First-principles data

formula & symmetry & case & theory & result \\
\hline
FeBC & No. 186 & (10-10)-oriented surface, d_slab = 9.4 Å & PBE & density of states within about 0.2 eV of the Fermi energy 0.479 states/eV per atom; spin polarization near the Fermi level -44.18 %; highest spin moment of any atom 2.649 μB \\
TiHfN2 & No. 59 & - & PBE & density of states within about 0.2 eV of the Fermi energy 0.371 states/eV per atom \\